Simulation summary

According to HSE06, cubic Cs2CdSnI6 (space group Fm-3m) has a calculated min. direct gap of 1.98 eV, a calculated electronic band gap E_g with SOC included of 0.99 eV and a calculated minimum direct band gap with spin-orbit coupling of 1.83 eV.

According to HSE06, orthorhombic K3AgO2 (space group Pnnm) has a calculated min. direct gap of 3.14 eV and a calculated electronic band gap E_g with SOC included of 3.05 eV.

According to HSE06, monoclinic K3VMo3O13·2H2O (space group C2/m) has a calculated min. direct gap of 4.46 eV and a calculated electronic band gap E_g with SOC included of 4.46 eV.

According to HSE06, monoclinic Ag3CrI2F6 (space group C2/m) has a calculated min. direct gap of 0.35 eV.

At the HSE06 level, monoclinic NaP3O8 (space group C2/m) shows a calculated min. direct gap of 6.73 eV and a calculated electronic band gap E_g with SOC included of 6.66 eV.

According to HSE06, orthorhombic RbLiUS3 (space group Cmcm) has a calculated min. direct gap of 2.74 eV.

According to r2SCAN+rVV10, C10H8N4O3S (space group P21) has a calculated min. direct gap of 3.59 eV.

According to r2SCAN+U+rVV10, orthorhombic Rb2LiMnCl5 (space group Cmc21) has a calculated min. direct gap of 4.53 eV.

According to GW (G0W0@r2SCAN), tetragonal MgAl2GeN4 (space group I-42m) has a calculated min. direct gap of 5.37 eV, a quasiparticle weight at the valence band maximum of 0.79, a quasi-particle pole strength at the conduction band bottom of 0.82, a calculated electronic band gap E_g with SOC included of 5.37 eV and a calculated minimum direct band gap with spin-orbit coupling of 5.37 eV.

At the HSE06 level, monoclinic Rb3Y2US6 (space group C2/m) shows a calculated min. direct gap of 1.02 eV.

According to HSE06, Tl3NdBi2S6 (space group C2/m) (remark: 4f levels left out) has a calculated min. direct gap of 1.95 eV.

At the HSE06 level, orthorhombic Fr2LiAs (space group Cmcm) shows a calculated min. direct gap of 0.93 eV, a calculated electronic band gap E_g with SOC included of 0.94 eV and a calculated minimum direct band gap with spin-orbit coupling of 0.94 eV.

According to r2SCAN+rVV10, orthorhombic C4N2S2BrCl (space group Pnma) has a calculated min. direct gap of 1.83 eV.

According to HSE06, LaGaBr4 (space group C2/m) has a calculated min. direct gap of 3.33 eV and a calculated electronic band gap E_g with SOC included of 3.18 eV.

At the HSE06 level, TlMo2O2Cl7 (space group Pmmn) shows a calculated min. direct gap of 2.48 eV.

According to HSE06, tetragonal copper(I) selenide (space group P43212) has a calculated min. direct gap of 1.52 eV and a calculated electronic band gap E_g with SOC included of 1.25 eV. In the lab, Cu2Se (phase not stated) shows a band gap of 1.2 eV (298 K, direct). In the lab, Cu2Se (α, Fm-3m) shows a band gap of 1.25 eV.

According to r2SCAN+U+rVV10, Na6MnI2Br6 (space group Fm-3m) has a calculated min. direct gap of 4.22 eV and a calculated electronic band gap E_g with SOC included of 4.20 eV.

According to HSE06, PbTmInBr6 (space group P-31c) (remark: 4f levels left out) has a calculated min. direct gap of 3.78 eV.

According to HSE06, orthorhombic KMgPO4·H2O (space group Pmn21) has a calculated min. direct gap of 6.97 eV and a calculated electronic band gap E_g with SOC included of 6.95 eV.

According to HSE06, monoclinic KEuGeS4 (space group P21) has a calculated min. direct gap of 0.82 eV. Measurements on KEuGeS4 (P21) find a band gap of 1.71 eV (monoclinic).

At the r2SCAN level, Cs2CaZnF6 (space group P-3m1) shows a calculated min. direct gap of 5.90 eV.

At the HSE06 level, orthorhombic K3NbO2S2 (space group Fmm2) shows a calculated min. direct gap of 4.22 eV and a calculated electronic band gap E_g with SOC included of 4.06 eV.

At the r2SCAN level, tetragonal magnesium thiogallate (space group I-4) shows a calculated min. direct gap of 3.36 eV.

According to HSE06, rhombohedral FeGa(BO3)2 (space group R-3) has a calculated min. direct gap of 3.70 eV.